First-principles data

r2SCAN predicts that Th3Tl5 (space group Cmcm) (-0.5% biaxial strain in the (001) plane) has a longest Th–neighbour distance in the first coordination sphere of 3.583 Å and a lattice strain perpendicular to the (001) planes of 0.430 %.